Simulation summary

Within ωB97X-D3(BJ), gaseous FeI2(CO)4⁻ (doublet, anion of: tetracarbonyldiiodoiron) is found to have a most positive spin population of an individual iodine atom from Hirshfeld analysis of 0.10 and a ρ_spin per CO ligand (Hirshfeld) of -0.04. Within ωB97X-D3(BJ), gaseous SnFI3⁻ (doublet, anion of: fluorotriiodotin) is found to have a most positive spin population of an individual iodine atom from Hirshfeld analysis of 0.24.